Formula	System	Functional	Remark	Ru 3d5/2 core-level binding energy relative to E<sub>F</sub> (calibrated against one experimental peak) [eV]	Binding energy offset of the ruthenium 3d5/2 photoemission peak from the substrate's own peak [eV]
Ru(0001) with a quarter monolayer of atomic oxygen adsorbed at hcp hollows in a (2×2) arrangement	surface Ru atom (bonded to 2 O and 9 Ru, and to Ti of the adsorbate; 1.3 Å below the adsorbate-free surface's top heavy atom) beside reacted TiCl4 (split into Cl3Ti (on O and Ru) and Cl (on Ru)), coverage 0.99 per nm²	RPBE ΔSCF on r2SCAN+rVV10 geometries	its lab check passed, but had no case like this; other products may be lower	279.95	-0.05